With DLPNO-CCSD(T)/CBS//B3LYP-D4 plus ωB97M-V/SMD solvation, we obtain for the aqueous-phase reaction of HO2⁻ with the silicon cluster model Si(SiH3)F2-SiH3 that breaks the Si–Si bond but not the O–O bond (3 further explicit waters, etchant at 1 mol/L, associative path) (remark: this method missed its lab check; rough, as its top isn't a saddle) a Δ‡G at 25 °C (greatest increase from the reactants or any preceding local minimum, counting those off the path) of 65.6 kJ mol⁻¹ and a log10 of the Eyring rate constant per bond (s⁻¹) at 25 °C and 1 M etchant of 1.3.
Calculations on the initial uptake of Mo(C6H6)2 after the inhibitor bis(dimethylamino)dimethylsilane (100 Pa; a layer with a one-molecule gap in each cell wherever it stays) on bare TiN(100) versus amorphous SiO2 with 4.1 OH per nm² (precursor at 10 Pa) with transition-state theory on r2SCAN+rVV10 (no better than guessing on published processes) (remark: this method missed its lab check on sticking probabilities; first steps on ideal surfaces, not a film's selectivity; one patch of a glass that a learned potential made; the slab has a lower form; this approach missed its lab check on selectivity; uptake on SiO2 is rough; uptake on TiN(100) is rough) yield an orders of magnitude in uptake-rate ratio, TiN(100) over SiO2, at 150 °C of 8.8 and an orders of magnitude in uptake-rate ratio, TiN(100) over SiO2, at 250 °C of 7.3.
With r2SCAN with semicore states, we obtain for an O atom (bonded to 2 In and 1 Ga at 1.86 to 2.20 Å) in In-Ga-Zn oxide (amorphous, 4:1:1 metal atomic ratio) (defect-free, quenched sample 4) (remark: such values missed their lab check; a learned potential made the glass; the sign means little, as η is near 1) a C_Q(¹⁷O) of -5.41 MHz.
With RPBE//rev-vdW-DF2, we obtain for CH2CHCO* + O* → CHCHCO* + OH* on Rh(111) a reaction barrier referenced to the separately adsorbed reactants of 1.51 eV.
With ωB97M-V/SMD//B3LYP-D4 with 12 explicit outer waters, we obtain for the aqueous speciation reaction [Si(OH)4] + C6H5NO2 = [Si(C6H4NO2)(OH)3] + H2O (ligand, in any protonation state: picolinate) (remark: not checked against measurements, and ωB97M-V/SMD's mean absolute error on binding constants is 1.8 log units) a log K value for the reaction at 25 °C of -5.4 and a Δ_rG⦵(25 °C) of 31.0 kJ mol⁻¹.
Calculations on wurtzite ZnO(10-10) (initially clean) at a coverage of 8.9 HF/nm² (1.34 nm² cell) with r2SCAN+rVV10 (remark: a rebuilt layer, which a real surface needn't reach) yield a highest occupied energy level in the top half of the slab with respect to vacuum of -7.00 eV and an E_LUMO − E_vac for the upper half of the slab of -5.19 eV.
With HSE, we obtain for Hf-substitutional Ti in freestanding ML 1T-HfSe2 (remark: not checked against measurements) a formation energy when neutral (from hcp Ti and hcp Hf) of 0.90 eV.
With rev-vdW-DF2, we obtain for the reaction SiF4* → SiF3* + F* on Si-terminated C49-TiSi2(021) (axes a < c < b) (remark: not checked against measurements) a reaction energy with each species adsorbed separately of -0.45 eV.
With scalar-relativistic PBE0, we obtain for an isolated pair of neutral Ar and Rh atoms (lowest electronic state found, relative to the separate atoms) (remark: not checked against measurements) an interaction energy at a separation of 0.6 Å of 838.9 eV, an interaction energy at a separation of 0.7 Å of 506.8 eV, an interaction energy at a separation of 0.8 Å of 301.4 eV, an interaction energy at a separation of 0.9 Å of 180.9 eV, an interaction energy at a separation of 1 Å of 112.0 eV and an interaction energy at a separation of 1.1 Å of 71.57 eV.
Calculations on a Ga atom (bonded to 4 O; 3.11 Å from the defect) at an O vacancy (charge 0; the missing O was bonded to 1 In, 1 Ga and 1 Zn; nearest metals Zn at 1.5 Å, Ga at 1.6 Å, In at 2.5 Å, Ga at 3.1 Å and Ga at 3.1 Å) in amorphous In-Ga-Zn oxide (In:Ga:Zn = 1:3:2) with r²SCAN (remark: such values missed their lab check; a learned potential made the glass) yield a ⁷¹Ga C_Q of 16.4 MHz and a quadrupolar asymmetry parameter η_Q of 0.60.
With r2SCAN + Boltzmann transport with a constant mean free path, we obtain for Nb4B3C2 in Cmcm (r2SCAN structure, axes c < a < b) (remark: this method missed its lab check; so anisotropic that a polycrystal's value can lie far from the mean) an apparent carrier concentration from the magnitude of the mean Hall coefficient at 295 K of 1.18 ×10²² cm⁻³ and a μ_H/λ at 295 K (mean free path λ in nm) of 2.51 cm²/(V s).
Calculations on one Mn atom on suspended graphene with a tetravacancy of one C and its three nearest neighbours, mono-H-terminated at all 6 rim atoms with RPBE on r2SCAN+rVV10 geometries (remark: the same calculation in r2SCAN+rVV10 missed its lab check) yield an adsorption energy at the most stable site, relative to the isolated atom (positive = bound) of 0.59 eV, a transition-state energy relative to the isolated atom, for passage through the sheet of 0.05 eV, an energy at the global minimum site vs. adatom on the pristine sheet of -0.83 eV and an energy at the through-sheet saddle point with respect to an adatom on the defect-free sheet of -0.19 eV.
With r2SCAN with semicore states, we obtain for an In atom (bonded to 5 O at 2.05 to 2.19 Å) in amorphous oxide of In and Zn in the atomic ratio 1:2 (defect-free, quenched sample 2) (remark: such values missed their lab check, which had only other elements; a learned potential made the glass) a QCC C_Q for In-115 of -68 MHz.
Calculations on the gas-phase dissociative ionization e⁻ + VCl3(NHMe) → VCl2(NHMe)⁺ + Cl + 2 e⁻ with r2SCAN-D4//ωB97X-D3(BJ) (remark: not checked against measurements; the double hybrid and the other functionals disagree) yield a 0 K thermochemical limit for the reaction of 11.58 eV.
With binary-encounter-Bethe (BEB) theory on Hartree-Fock orbitals with an ωB97M-V threshold, we obtain for gaseous GaH2(PH3) (name: dihydrido(phosphine)gallium) (remark: not checked against measurements) a maximum total electron-impact ionization cross section of 9.03 Å² and an E(σ_max) for electron-impact ionization of 61 eV.
Calculations on an O atom (bonded to 2 In and 1 Ga; 2.55 Å from the defect) at interstitial H (charge -1; as H on metal; nearest metals Ga at 1.5 Å, Ga at 2.1 Å, In at 2.8 Å, Ga at 2.8 Å and In at 2.9 Å) in amorphous oxide of In and Ga in the atomic ratio 1:2 with HSE06 on r2SCAN geometries (remark: such values missed their lab check; a learned potential made the glass; usually not the lowest form at this charge) yield a C_Q(¹⁷O) of 5.72 MHz.
With r2SCAN+rVV10, we obtain for the reaction O-H* + Ru(EtCp)2 → O-Ru(EtCp)* + EtCpH (Ru(EtCp)2 = bis(ethylcyclopentadienyl)ruthenium) at a full inhibitor layer of (dimethylamino)trimethylsilane (bound by SiMe3(NMe2) + H* → SiC3H9* + C2H7N; 2.7 per nm²) on amorphous WO3 with 4.1 OH per nm² (a model of tungsten's native oxide) (1.46 nm² cell) (remark: not checked against measurements; one patch of a glass that a learned potential made) a reaction energy before product desorption, relative to the separated reactants of 2.40 eV and a reaction energy between isolated reactants and isolated products of 3.22 eV.
Calculations on the reaction [C5H9O2]* + Mo(CO)6 → [C5H9O2]Mo(CO)5* + CO at a full inhibitor layer of pivalic acid (bound by tBuCOOH + OH* → C5H9O2* + H2O; 2.8 per nm²) on a-SiO2 (4.1 OH/nm²) (1.45 nm² cell, gas at 10 Pa) with transition-state theory on HSE06-D3(BJ)//r2SCAN+rVV10 (remark: not checked against measurements; one patch of a glass that a learned potential made; the slab has a lower form; with estimated vibrations) yield an Arrhenius activation energy E_a with the adsorbed state as initial state, T = 250 °C of 1.45 eV, a log10 k_fwd (k_fwd in s⁻¹, adsorbed reactant) at 250 °C of -1.3, a decadic logarithm of the reverse reaction rate constant, k in s⁻¹, at 250 °C of 9.0 and a log10 of the reactive sticking probability at 250 °C of -13.3.
Calculations on wurtzite AlN with Be on 18.8% of the cation sites and compensating vacancies on 6.25% of the N sites (stress-free, one quasi-random Al39Be9N45 cell) with r2SCAN+rVV10 yield an ε_⊥^S (static, E ⊥ c) of 7.71 and a low-frequency dielectric constant for E ∥ c, clamped cell of 9.11.
With r2SCAN-D4//ωB97X-D3(BJ), we obtain for the reaction IrHF3(g) + e⁻ → IrHF2⁺(g) + F(g) + 2e⁻ (remark: not checked against measurements) a 0 K thermochemical limit for the reaction of 13.22 eV.
Calculations on the gas-phase dissociative ionization e⁻ + Ti(NHMe)4 → Ti(NHMe)3 + NHMe⁺ (rearranged) + 2 e⁻ with B2GP-PLYP-D3(BJ)//ωB97X-D3(BJ) (remark: not checked against measurements) yield a 0 K thermochemical limit for the reaction of 9.61 eV.
Calculations on aluminum in an interstitial position in MoC in P-6m2 with RPBE on r2SCAN geometries (remark: not checked against measurements) yield a heat of solution of Al from bulk aluminum of 5.58 eV.
Calculations on the arsenic self-interstitial in zinc-blende GaAs in F-43m (charge +1) with r²SCAN yield a Bader partial charge q on one arsenic atom lying 3.4 Å from the defect center of -0.65 e, a q_Bader(As) averaged over 2 atoms 3.7 Å from the defect center of -0.65 e, a q_Bader(Ga) averaged over 2 atoms 4.1 Å from the defect center of 0.67 e, a Bader partial charge q on one arsenic atom lying 4.2 Å from the defect center of -0.64 e, a q_Bader(Ga) averaged over 2 atoms 4.2 Å from the defect center of 0.65 e and a Bader partial charge q on one gallium atom lying 5.0 Å from the defect center of 0.68 e.
With r²SCAN, we obtain for the (111) ISF in Pb in Fm-3m a planar fault energy of 55.2 mJ/m² and an unrelaxed fault energy of 56.8 mJ/m².